DFT results

We ran r2SCAN+rVV10 on lithium thallium uranium sulfide (LiTl3U3S8) in R-3m and found that its mean atomic volume is 27.0 A^3/atom.